Calculated properties

| Formula | Symmetry | Method | Remark | Formation energy from the elements [eV per atom] | experiment |
|---|---|---|---|---|---|
| monoclinic MgCd₅S₄TeSe | Cm, monoclinic | GGA-PBEsol | - | -0.68 | - |
| IrCuAl2 | Cmme | BEEF-vdW | - | -0.66 | - |
| tetragonal Ta₂Ag | I4/mmm, tetragonal | HSE06 | - | 0.18 | - |
| guanajuatite (Bi₂Se₃) | - | HSE06+D3(BJ) | - | -0.42 | Bi2Se3 (R-3m): formation enthalpy -139.95 kJ/mol |
| cubic TiPdNiSn | F-43m, cubic | BLYP | doubtful: it includes the strain energy of another functional's geometry | -0.29 | - |
| trigonal SrOs₂O₆ | P-31m, trigonal | HSE06 | - | -1.31 | - |
| hexagonal Zr₂NS | P6₃/mmc, hexagonal | r²SCAN | - | -1.84 | - |
| orthorhombic ordered Ga₀.₂Al₀.₈N | Immm, orthorhombic | GGA-PBEsol | - | -1.15 | - |
| Ti3Cu2Pd | P4/mmm | r²SCAN | - | -0.19 | - |
| rhombohedral CaPdCu₂ | R3m, rhombohedral | GGA-PBEsol | - | -0.23 | - |
| rhombohedral CaAg₄Sb₂ | R-3m, rhombohedral | HSE06 | - | -0.35 | - |
| triclinic Ca₂C₄N₄Se₃S | P1, triclinic | GGA-PBEsol | - | -0.29 | - |
| tetragonal AlPS₄ | I-4, tetragonal | LDA | - | -0.73 | - |
| monoclinic CdTa₂O₆ | C2/m, monoclinic | HSE06 | doubtful: it includes the strain energy of another functional's geometry | -2.57 | - |
| Mg2Sc2MoWO8 | C2/m | HSE06 | not the ground state; doubtful: the cells may be in different spin or electronic states, so their differences needn't come from the stated change | -2.65 | - |
| InGa2Ge | P4/mmm | OFR2 | - | 0.20 | - |